Computed values

Task: estimate the DFT (PBEsol) result for lanthanum-doped wurtzite GaN (16.7% of cation sites) (zero pressure, one Ga40La8N48 SQS, single-domain state) (remark: the same calculation in r2SCAN+rVV10 missed its lab check).
Answer: piezoelectric strain coefficient d33 5.9 pm/V, piezoelectric strain coefficient d31 -3.1 pm/V, piezoelectric strain coefficient d15 -7.2 pm/V and effective d33,f of a film clamped by its substrate, along c 3.60 pm/V

Q: What does LAK on r2SCAN geometries give for an O atom (bonded to 1 In and 2 Zn; 3.14 Å from the defect) at an O vacancy (charge +2; the missing O was bonded to 2 In, 1 Ga and 1 Zn; nearest metals In at 2.3 Å, In at 2.3 Å, Zn at 2.5 Å, Ga at 2.9 Å and Ga at 3.2 Å) in InGaZnO4 in the amorphous state (remark: such values missed their lab check; a learned potential made the glass)?
A: The electric quadrupole coupling constant C_Q of the O-17 nucleus is 4.81 MHz.

Q: What does transition-state theory with Eckart tunneling on r2SCAN-D4//ωB97X-D3(BJ) give for the gas-phase ligand-exchange reaction IrF6 + TiCl4 → IrClF5 + TiCl3F (remark: not checked against measurements; strong spin-orbit coupling is left out)?
A: The log10 of the bimolecular rate constant in cm³/(molecule·s) at 100 °C (high-pressure limit) is -31.7, the log10 of the bimolecular rate constant in cm³/(molecule·s) at 200 °C (high-pressure limit) is -27.8, the log10 of the bimolecular rate constant in cm³/(molecule·s) at 300 °C (high-pressure limit) is -25.3 and the log10 of the bimolecular rate constant in cm³/(molecule·s) at 400 °C (high-pressure limit) is -23.5.

Task: estimate the r2SCAN+rVV10 result for the reaction Si-O + H2O → Si-OH + H-O of one molecule with one Si-O bond in porous organosilicate glass (SiCOH) with a CH3:Si ratio of 2:3 (Si27C18O45H54 model) (transition state for one representative 1.63 Å bond, attacked Si coordinated to 3 O and 1 C, leaving O coordinated to 2 Si at 134° to that bond) (remark: the glass is a bond-switching model).
Answer: Bader effective charge of the Si being attacked 3.14 e, Bader charge on the leaving O atom -1.56 e, atoms-in-molecules (AIM) net charge of the molecule's oxygen -1.39 e and Bader effective charge of the H atom that undergoes transfer 0.68 e